First-principles data

LAK on r2SCAN geometries predicts that an In atom (bonded to 6 O at 2.10 to 2.50 Å) in amorphous 2:2:1 indium-gallium-zinc oxide (quenched, defect-free, sample ID 3) (remark: such values missed their lab check, which had only other elements; a learned potential made the glass) has a ¹¹⁵In C_Q of -252 MHz.

r2SCAN predicts that an In atom (bonded to 5 O at 2.06 to 2.33 Å) in In2O3 with an amorphous structure (quenched, defect-free, sample ID 1) (remark: such values missed their lab check, which had only other elements; a learned potential made the glass) has a ¹¹⁵In C_Q of 102 MHz and a η_Q of 0.13.

HSE06 on r2SCAN geometries gives an In atom (with a share of the trapped electrons; neighbours O at 2.24, 2.25, 2.44 and 2.63 Å; nearest metal Ga at 3.15 Å; 3.74 Å from the defect) at an O vacancy holding one H (charge -1; as H on metal; the missing O was bonded to 2 In and 1 Ga; nearest metals Ga at 1.7 Å, In at 2.6 Å, Ga at 3.2 Å, Zn at 3.3 Å and In at 3.5 Å) in amorphous InGaZnO4 with a low mass density of 4.75 g cm⁻³ (remark: such values missed their lab check, which had only other elements; a learned potential made the glass; it may ionize in a larger cell; metals trap two of the electrons, and in HSE06 such forms are almost never as stable as charge +1) a ¹¹⁵In C_Q of 193 MHz and a η_Q of 0.79.

LAK on r2SCAN geometries gives an In atom (bonded to 6 O at 2.02 to 2.28 Å) in amorphous 5:1:3 indium-gallium-zinc oxide (quenched, defect-free, sample ID 1) (remark: such values missed their lab check, which had only other elements; a learned potential made the glass; the sign means little, as η is near 1) a ¹¹⁵In C_Q of -160 MHz.

LAK on r2SCAN geometries gives an In atom (bonded to 5 O; 3.89 Å from the defect) at an O vacancy holding one H (charge +1; as H on metal; the missing O was bonded to 3 In and 1 Zn; nearest metals Zn at 1.9 Å, In at 2.1 Å, In at 2.2 Å, In at 2.4 Å and In at 3.6 Å) in amorphous 4:1:1 indium-gallium-zinc oxide (remark: such values missed their lab check, which had only other elements; a learned potential made the glass) a ¹¹⁵In C_Q of -165 MHz.

r2SCAN with semicore states predicts that an In atom (bonded to 6 O at 2.13 to 2.41 Å) in amorphous 4:2:3 indium-gallium-zinc oxide (quenched, defect-free, sample ID 6) (remark: such values missed their lab check, which had only other elements; a learned potential made the glass) has a ¹¹⁵In C_Q of 183 MHz.

r2SCAN gives an In atom (bonded to 6 O; 3.03 Å from the defect) at interstitial H (charge +1; as a hydroxyl; nearest metals In at 2.5 Å, In at 2.6 Å, In at 2.7 Å, In at 2.9 Å and In at 3.0 Å) in amorphous ternary oxide containing indium and zinc in a mole ratio of 5 to 1 (remark: such values missed their lab check, which had only other elements; a learned potential made the glass) a ¹¹⁵In C_Q of 216 MHz and a η_Q of 0.55.

r2SCAN predicts that an In atom (with a share of the trapped electrons; neighbours O at 2.12, 2.13 and 2.28 Å; nearest metal Zn at 2.59 Å; 2.67 Å from the defect) at interstitial H (charge -1; as a hydroxyl; nearest metals In at 2.6 Å, Zn at 2.6 Å, In at 2.7 Å, Zn at 2.7 Å and In at 2.8 Å) in amorphous 5:1:6 indium-gallium-zinc oxide (remark: such values missed their lab check, which had only other elements; a learned potential made the glass; the structure isn't a minimum in HSE06; it may ionize in a larger cell; metals trap two of the electrons, and in HSE06 such forms are almost never as stable as charge +1) has a ¹¹⁵In C_Q of -326 MHz and a η_Q of 0.79.

HSE06 on r2SCAN geometries predicts that an In atom (bonded to 6 O at 2.13 to 2.65 Å) in amorphous 2:1:1 indium-gallium-zinc oxide (quenched, defect-free, sample ID 6) (remark: such values missed their lab check, which had only other elements; a learned potential made the glass) has a ¹¹⁵In C_Q of -133 MHz.

r2SCAN predicts that an In atom (bonded to 5 O; 3.99 Å from the defect) at an O vacancy (charge 0; the missing O was bonded to 4 Zn; nearest metals Zn at 1.7 Å, Zn at 1.9 Å, Zn at 1.9 Å, Zn at 3.0 Å and In at 3.4 Å) in amorphous 1:1:4 indium-gallium-zinc oxide (remark: such values missed their lab check, which had only other elements; a learned potential made the glass) has a ¹¹⁵In C_Q of -182 MHz and a η_Q of 0.88.

HSE06 on r2SCAN geometries gives an In atom (bonded to 5 O; to 6 O without the defect; 2.39 Å from the defect) at an O vacancy (charge +2; the missing O was bonded to 1 In and 2 Ga; nearest metals Ga at 2.1 Å, In at 2.4 Å, Ga at 2.5 Å, Ga at 3.2 Å and Ga at 3.4 Å) in amorphous 1:2:1 indium-gallium-zinc oxide (remark: such values missed their lab check, which had only other elements; a learned potential made the glass) a ¹¹⁵In C_Q of 141 MHz.

HSE06 on r2SCAN geometries predicts that an In atom (bonded to 6 O; 2.72 Å from the defect) at interstitial H (charge +1; as a hydroxyl; nearest metals In at 2.5 Å, In at 2.7 Å, In at 2.7 Å, Ga at 2.8 Å and Ga at 2.9 Å) in amorphous ternary oxide containing indium and gallium in a mole ratio of 3 to 1 (remark: such values missed their lab check, which had only other elements; a learned potential made the glass; includes a lasting rearrangement of the glass) has a ¹¹⁵In C_Q of 139 MHz.

HSE06 on r2SCAN geometries gives an In atom (bonded to 6 O; 3.47 Å from the defect) at interstitial H (charge -1; as H on metal; nearest metals Zn at 1.8 Å, In at 1.8 Å, Ga at 2.3 Å, Zn at 2.6 Å and In at 3.5 Å) in amorphous 3:1:2 indium-gallium-zinc oxide (remark: such values missed their lab check, which had only other elements; a learned potential made the glass; usually not the lowest form at this charge) a ¹¹⁵In C_Q of 231 MHz.

LAK on r2SCAN geometries predicts that an In atom (bonded to 4 O; to 5 O without the defect; 2.15 Å from the defect) at an O vacancy (charge 0; the missing O was bonded to 3 In and 1 Zn; nearest metals In at 1.7 Å, Zn at 1.8 Å, In at 2.2 Å, In at 3.0 Å and In at 3.3 Å) in amorphous In-Zn oxide (In:Zn = 2:1) (remark: such values missed their lab check, which had only other elements; a learned potential made the glass; it may ionize in a larger cell) has a ¹¹⁵In C_Q of 215 MHz.

HSE06 on r2SCAN geometries predicts that an In atom (bonded to 6 O; 2.81 Å from the defect) at interstitial H (charge +1; as a hydroxyl; nearest metals Zn at 2.4 Å, Zn at 2.6 Å, In at 2.6 Å, In at 2.8 Å and In at 3.0 Å) in amorphous ternary oxide containing indium and zinc in a mole ratio of 1 to 1 (remark: such values missed their lab check, which had only other elements; a learned potential made the glass) has a ¹¹⁵In C_Q of -161 MHz.

LAK on r2SCAN geometries predicts that an In atom (bonded to 5 O at 2.07 to 2.20 Å) (the higher in coupling of 2 such) in amorphous 2:1:3 indium-gallium-zinc oxide (quenched, defect-free, sample ID 2) (remark: such values missed their lab check, which had only other elements; a learned potential made the glass) has a ¹¹⁵In C_Q of 176 MHz.

r2SCAN predicts that an In atom (bonded to 5 O at 2.06 to 2.18 Å) in amorphous 3:1:1 indium-gallium-zinc oxide (quenched, defect-free, sample ID 3) (remark: such values missed their lab check, which had only other elements; a learned potential made the glass) has a ¹¹⁵In C_Q of 255 MHz and a η_Q of 0.61.